bilayer of GaSe-type Ga2SeTe (Te-Ga-Ga-Se from the bottom) on GaSe-type Ga2SeTe (Se-Ga-Ga-Te from the bottom) sliding from AbbA BaaB to AbbA CbbC stacking, stacking written from the bottom layer up, anion sites capitalized by DFT (LDA) (remark: not checked against measurements; the LDA lacks long-range dispersion) → interlayer binding energy (in AbbA BaaB stacking) 10.43 meV/Å²